fergusonite LuNbO4, point defect Pd_Lu, 1 of 4 replaced
functional: DFT (PBEsol)
calculated ε(lowest unoccupied) − ε(highest occupied): 0.465 eV

Ta2VO6 in P42/mnm, Al substituting for V, 1 in 4
functional: DFT (PBEsol)
remark: not the ground state; doubtful: the moment doesn't fit the electron count, so bands are partly filled on this k-mesh
calculated ε(lowest unoccupied) − ε(highest occupied): 0.000 eV

Pb2HfRuO6 in I4/m
functional: PBEsol+DMFT
largest paramagnetic-state d-shell local moment at long times: 1.667 μ_B
largest instantaneous d-electron local moment: 2.026 μ_B

tetragonal hafnium copper phosphide (Hf4CuP) in P4/mcc, (1 0 1) surface, 8.1 Å thick film
functional: HSE06 hybrid DFT
calculated band-gap energy: 0.00 eV